formula & case & theory & remark & Hf 4f7/2 relative binding energy (substrate line set to zero) [eV] \\
\hline
hydroxylated monoclinic HfO2 (-111) facet with 2.3 terminal OH and 2.3 μ-OH groups per nm² & surface Hf atom (bonded to 6 O, and to Cl of the adsorbate; 1.8 Å below the adsorbate-free surface's top heavy atom; one of 2 alike) beside intact adsorbed GaCl3, coverage 0.76 per nm² & HSE06 ΔSCF on r2SCAN+rVV10 geometries & its lab check passed, but had no case like this; less sure for a transition metal in a compound & 0.11 \\